rhodium (space group #225), F_i migration, at the highest saddle for diffusion in three dimensions, F next to 6 Rh by r2SCAN → shortest F-Rh distance 2.12 Å, distance of F from the nearest ideal Rh site 1.84 Å, length of F's hop 1.65 Å